DFT results

magnesium boron nitride in P4/mmm, no. 123, uniaxially strained by +1% along [001] | r2SCAN | mean transverse strain: -0.169 %
EuLaPd₂Sb₂ in P3̄m1, no. 164 | HSE06 | computed band gap: 0.00 eV
MgTiZn2 in Fm-3m | HSE12 | density of states within about 0.2 eV of the Fermi level: 0.360 states/eV per atom | mean Fermi velocity: 5.205 10⁵ m/s | shear modulus (Hill average): 49.35 GPa | Young's modulus (Hill average): 124.6 GPa | elastic constant C11: 126.1 GPa | elastic constant C12: 68.00 GPa
Cd₄SnTe₅ in Imm2, no. 44 | r²SCAN+D3(BJ) | volume: 36.6 Å³ per atom
NZr₂ in P3̄m1, no. 164 | LDA (remark: doubtful: it includes the strain energy of another functional's geometry) | energy relative to the P42/mnm structure: 65.77 meV/atom
Pd₃Se₅Sn in R3, no. 146 | PBEsol | formation energy: -0.34 eV per atom
MoNb₃ in C2/m, no. 12 | HSE06 | volume: 17.1 Å³ per atom
CsF₆FrPb₂ in Fm3̄m, no. 225, -2.4% (111) biaxial strain, out-of-plane dimension fixed | r2SCAN | computed band gap: 2.94 eV
Au₂MgY in Fm3̄m, no. 225 | SCAN+rVV10 | density of states within about 0.2 eV of the Fermi level: 0.451 states/eV per atom | mean Fermi velocity: 8.624 10⁵ m/s
BiLaNi in F4̄3m, no. 216 | r2SCAN | hole mass (harmonic mean over directions): 0.172 m_e
Hg₃S₂Se in C2/c, no. 15 | rev-vdW-DF2 | formation energy: -0.17 eV per atom
sulfur trioxide in P2₁/c, no. 14, biaxially strained by +3% in the (010) plane | G0W0+BSE | binding energy of the lowest direct exciton: 2.452 eV | energy of the lowest bright exciton: 7.845 eV | refractive index at 589 nm with excitons: 1.572